Calculated properties

interstitial H near the interface of nitrided SiO2 on Si(110) (on the a-SiO2 side, 0.5 Å from interface 1, bonds: 1 N at charge +1, 1 Si at charge -1) was studied in HISS (remark: one site in one model; shallow levels aren't counted), where its charge state of lowest formation energy over the whole Si band gap equals 1 e.